Calculated properties

* Zr3N4 (space group R-3m): r2SCAN shifted to the HSE06 gap calculated absorption onset energy minus bandgap 0.29 eV, direct-transition absorption onset at α = 10 × 10⁴ cm⁻¹ 3.29 eV, α_direct at λ = 589 nm 0.36 per μm, ideal solar cell efficiency for a 0.5 μm thick absorber with direct absorption only 15.0 %
* Nb2FeRuSb2 (space group Pm): r2SCAN shifted to the HSE06 gap calculated absorption onset energy minus bandgap 0.90 eV, direct-transition absorption onset at α = 10 × 10⁴ cm⁻¹ 2.18 eV, α_direct at λ = 589 nm 3.7 per μm, ideal solar cell efficiency for a 0.5 μm thick absorber with direct absorption only 13.8 %
* AgCu2ThCl8 (space group P-1): r2SCAN+rVV10 shifted to the HSE06 gap calculated absorption onset energy minus bandgap 0.00 eV, direct-transition absorption onset at α = 10 × 10⁴ cm⁻¹ 1.06 eV, α_direct at λ = 589 nm 0.65 per μm, ideal solar cell efficiency for a 0.5 μm thick absorber with direct absorption only 24.3 %
* Na2UMoO6 (space group P21/c): r2SCAN+U shifted to the HSE06 gap calculated absorption onset energy minus bandgap 0.53 eV, direct-transition absorption onset at α = 10 × 10⁴ cm⁻¹ 1.74 eV, α_direct at λ = 589 nm 16 per μm, ideal solar cell efficiency for a 0.5 μm thick absorber with direct absorption only 15.2 %